Computed values

Crystal, Symmetry, Theory, Result
Co2Fe3Nb(PO4)6, R3, r²SCAN+U, principal component of the electric field gradient at the niobium site -1.01 ×10²¹ V/m²; EFG asymmetry parameter η at the Nb site 0.35; unsigned quadrupole coupling constant (QCC) of Nb 7.78 MHz; highest pure quadrupole resonance frequency of niobium 1.28 MHz
Zr2Pd9Cu, P4/mmm, r²SCAN, principal component of the electric field gradient at the zirconium site -0.27 ×10²¹ V/m²; EFG asymmetry parameter η at the Zr site 0.00; unsigned quadrupole coupling constant (QCC) of Zr 1.13 MHz; highest pure quadrupole resonance frequency of zirconium 0.339 MHz; principal component of the electric field gradient at the copper site 0.42 ×10²¹ V/m²; EFG asymmetry parameter η at the Cu site 0.00
Pd13Ge2, P-1, r²SCAN, principal component of the electric field gradient at the germanium site -4.42 ×10²¹ V/m²; EFG asymmetry parameter η at the Ge site 0.79; unsigned quadrupole coupling constant (QCC) of Ge 20.9 MHz; highest pure quadrupole resonance frequency of germanium 3.31 MHz
Sc3RhIn2Al3, P-62m, r²SCAN, principal component of the electric field gradient at the scandium site 1.23 ×10²¹ V/m²; EFG asymmetry parameter η at the Sc site 0.33; unsigned quadrupole coupling constant (QCC) of Sc 6.52 MHz; highest pure quadrupole resonance frequency of scandium 1.38 MHz; principal component of the electric field gradient at the rhodium site -3.28 ×10²¹ V/m²; EFG asymmetry parameter η at the Rh site 0.00